Simulation summary

YAuP (P-6m2) by LDA => atomic volume 19.0 Å^3/atom
TaMoCo₂ (Cmmm) by r2SCAN => atomic volume 13.3 Å^3/atom
HfWGaC (P3̄m1) by PET-OMAD-S (machine-learned potential) => E_form -0.39 eV per atom
FrCdCl₃ (P6₃/mmc) by r2SCAN => atomic volume 31.6 Å^3/atom
ordered W₀.₅Mo₀.₅Se₀.₂₅S₁.₇₅ (P1) by r²SCAN+rVV10 => electron effective mass m* 0.75 m₀
TaWN₂ (P6̄) by MS0 => E_form -0.55 eV per atom
ordered Cd₀.₇₅Hg₀.₂₅S₀.₅Te₀.₅ (P3m1) by LDA (remark: without LO-TO splitting) => maximum zone-center phonon frequency (no LO-TO splitting) 282 cm^-1
NaRuF₆ (P312) by r2SCAN (remark: doubtful) => harmonic average of the effective mass of holes over crystal directions 5.512 m₀
ordered RuGa₀.₅Al₀.₅ (P4/mmm) by WC => DOS within ~0.2 eV of EF 0.826 states/eV per atom, ⟨vF⟩ 4.540 10⁵ m/s
Cu₂CdO₄ (I4₁/amd) by PBEsol => E_form -0.66 eV per atom
TaPd (P4/nmm) by PET-OMat-S (machine-learned potential) => E_form -0.38 eV per atom
Na₂PbGeTeSe₃ (Cm) by r2SCAN => electron effective mass m* 0.41 m₀
W₃Ga (Pm3̄n) by PBEsol => E_form 0.03 eV per atom
GaIn₃BAs₅ (Cm) by r2SCAN => E_form -0.21 eV per atom
Pb₃Zn₂SeTe₄ (R3m), same cell size and shape as Hg₃Zn₂SeTe₄ by HSE06 => calculated smallest valence-to-conduction band gap at the same k-point 0.774 eV
Sr₂C₃ (Pnnm) by r2SCAN (remark: without LO-TO splitting) => maximum zone-center phonon frequency (no LO-TO splitting) 1654 cm^-1
Pd₂In₃ (P3̄m1), -2.4% biaxial (0001) strain at constant perpendicular cell length by HSE03 (remark: doubtful: the k-mesh, or the interpolation on it, may be too coarse) => elastic strain energy 16.50 meV/atom, avg. in-plane stress (+ = tension) -5.901 GPa
AlSeCl₇ (P1) by r²SCAN+D3(BJ) => lowest Γ-point phonon frequency excluding acoustic modes (imaginary reported as negative) 38.50 cm^-1
Ca₄BiSe₂I (I4/mmm) by PBEsol => electron effective mass m* 0.30 m₀
SrCaZn2Cl8 (I-4), +5.4% shear strain between [001] and [110] by r2SCAN => mean nearest-neighbour distance 2.385 angstrom, shortest Ca nearest-neighbour distance 2.835 angstrom, d_max from Ca to its first coordination shell 3.113 angstrom
Mg₅Pd (P4/mmm) by SCAN => DOS within ~0.2 eV of EF 0.326 states/eV per atom
ordered GaAs₀.₂₅Sb₀.₇₅ (I4̄2m) by LDA => atomic volume 26.3 Å^3/atom
ZnHOF (R3m), started as R3m by r2SCAN => cell parameter a 3.147 angstrom, length of lattice vector c 14.13 angstrom, mass per unit volume 4.166 g cm⁻³, mean nearest-neighbour distance 1.415 angstrom, shortest distance between zinc and a neighbouring atom 2.010 angstrom
PdCu₂ (I4/mmm) by PBEsol => bulk resistivity at room temperature 2.3 μΩ·cm